Crystal  Space group  Case  Theory  Remark  Result
Ge2C3  No. 160  at 2 GPa  LDA  doubtful  electronic density of states near the Fermi level (within about 0.2 eV) 0.153 states/eV per atom
Cd3PSb  No. 67  on the lattice of Cd3PAs  PBE  -  electronic density of states near the Fermi level (within about 0.2 eV) 0.222 states/eV per atom
TiW2N3  No. 139  on the lattice of ZrW2N3  PBEsol  -  electronic density of states near the Fermi level (within about 0.2 eV) 0.587 states/eV per atom
In2CO  No. 123  -  MS2  doubtful  electronic density of states near the Fermi level (within about 0.2 eV) 0.147 states/eV per atom
VNb2CN2  No. 71  -  PBEsol  doubtful  electronic density of states near the Fermi level (within about 0.2 eV) 0.582 states/eV per atom
Au2Cu2In3Sn  Pmm2  +1% biaxial strain in the (010) plane  r2SCAN  doubtful  electronic density of states near the Fermi level (within about 0.2 eV) 0.298 states/eV per atom; ΔE vs. the undeformed cell 0.376 meV per atom
HfZrCN  No. 160  -2% biaxial strain in the (0001) plane  PW91  doubtful: the k-mesh, or the interpolation on it, may be too coarse  electronic density of states near the Fermi level (within about 0.2 eV) 0.246 states/eV per atom; Fermi velocity averaged over the Fermi surface 8.353 10⁵ m/s
β-WB  -  at 10 GPa  PBEsol  -  electronic density of states near the Fermi level (within about 0.2 eV) 0.387 states/eV per atom; Fermi velocity averaged over the Fermi surface 6.856 10⁵ m/s
CaPd5  No. 191  +0.8% biaxial strain in the (0001) plane  PBE  -  electronic density of states near the Fermi level (within about 0.2 eV) 0.944 states/eV per atom; ΔE vs. the undeformed cell 1.386 meV per atom; average in-plane normal stress (+ tensile, − compressive) 1.469 GPa
Mg2CdWTe6  Imm2  -  TPSS  doubtful  electronic density of states near the Fermi level (within about 0.2 eV) 0.165 states/eV per atom
Ti2Si3C5  R3m  -  rev-vdW-DF2  -  electronic density of states near the Fermi level (within about 0.2 eV) 0.335 states/eV per atom
NbRu2  No. 227  -  PBE  -  electronic density of states near the Fermi level (within about 0.2 eV) 1.255 states/eV per atom
FeCoNi  No. 25  -  r2SCAN  -  electronic density of states near the Fermi level (within about 0.2 eV) 0.554 states/eV per atom; spin polarization near EF -51.97 %; maximum site-projected spin moment 2.915 μ_B
In2NAs  No. 156  on the lattice of In2NP  revPBE  -  electronic density of states near the Fermi level (within about 0.2 eV) 0.160 states/eV per atom; Fermi velocity averaged over the Fermi surface 3.916 10⁵ m/s
Ni4GeSi3  No. 146  -3.6% biaxial strain in the (0001) plane, other dimensions held  PBEsol  -  electronic density of states near the Fermi level (within about 0.2 eV) 0.345 states/eV per atom
MoSSe  No. 164  at 2 GPa  r2SCAN  -  electronic density of states near the Fermi level (within about 0.2 eV) 0.376 states/eV per atom
Pt6GeSi2  No. 189  +2% biaxial strain in the (0001) plane, other dimensions held  PW91  -  electronic density of states near the Fermi level (within about 0.2 eV) 0.223 states/eV per atom
Re  No. 194  +3% uniaxial strain along [0001]  r2SCAN  -  electronic density of states near the Fermi level (within about 0.2 eV) 0.655 states/eV per atom; Fermi velocity averaged over the Fermi surface 6.002 10⁵ m/s; ΔE vs. the undeformed cell 23.76 meV per atom; tension-positive uniaxial stress 16.98 GPa
PtNiSi  No. 216  at 5 GPa  r2SCAN  -  electronic density of states near the Fermi level (within about 0.2 eV) 0.563 states/eV per atom; Fermi velocity averaged over the Fermi surface 7.194 10⁵ m/s
CuBe4P3  No. 187  at 1 GPa  LAK  -  electronic density of states near the Fermi level (within about 0.2 eV) 0.320 states/eV per atom
rocksalt YS  -  -  PBEsol  -  electronic density of states near the Fermi level (within about 0.2 eV) 0.432 states/eV per atom; Fermi velocity averaged over the Fermi surface 9.162 10⁵ m/s
LaIr3Ge2  No. 191  +3% uniaxial strain along [1-100]  PBE  -  electronic density of states near the Fermi level (within about 0.2 eV) 0.313 states/eV per atom; ΔE vs. the undeformed cell 11.78 meV per atom; tension-positive uniaxial stress 6.701 GPa
TaSi2CGe2  No. 44  -  PBEsol  -  electronic density of states near the Fermi level (within about 0.2 eV) 0.326 states/eV per atom
Hf5Al2C3  R-3m  -  rVV10  doubtful  electronic density of states near the Fermi level (within about 0.2 eV) 0.243 states/eV per atom